Calculations on the (001) face of MnPt$_2$Cu$_6$ (C2/m) (11.1 Å slab) with PBEsol (remark: not the ground state) yield a calculated band gap of 0.00 eV.
With HSE06, we obtain for a slab model of the (100) surface of Ti$_2$Nb$_3$Ru$_5$ (roughly 13 Å in thickness, corresponding to a {211} face of the cubic parent) an E$_{vac}$ − E$_F$ of 4.08 eV.
With WC, we obtain for Sn$_3$GeO$_8$ (Immm) a calculated largest eigenvalue gap in the neighborhood of the Fermi level of 0.958 eV and a calculated HOMO-LUMO energy gap ΔE$_{HL}$ of 0.958 eV.
Calculations on the neutral point defect V$_{Y}$ in Mg$_3$Y$_3$IrCuZn (P3) (27-atom cell, μ$_i$ = μ$_i$(pure element)) with HSE06 (remark: doubtful: it includes the strain energy of another functional's geometry) yield a defect formation enthalpy ΔH$_f$ of 2.98 eV.